Calculated properties

Q: What does GGA-PBE give for Br2Co15La2 (P-3)?
A: The magnetization μ_0M (PBE) is 0.83 T.